We ran DFT (r2SCAN) on interstitial Cr in diamond-cubic Ge (space group Fd-3m) (charge +1, 5 unpaired electrons) and found that its shortest Cr–Ge distance around Cr (×4) is 2.58 Å, its Cr–Ge bond-stretching force constant (4 nearest Ge neighbours) is 3.9 eV/Å², its d(Cr–Ge) for the 5th–10th nearest Ge atoms is 2.88 Å and its k_stretch(Cr–Ge) for the 5th–10th nearest Ge is 1.1 eV/Å².